Simulation summary

| formula | case | method | remark | E − ⟨E⟩ over O sites at q = +1 [eV] |
|---|---|---|---|---|
| interstitial H in amorphous In-Ga-Sn-Zn oxide (In:Ga:Sn:Zn = 2:1:1:2) | averaged over O sites with 2 In + 1 Sn neighbours | r2SCAN | a learned potential made the glass; not checked against measurements | -0.23 |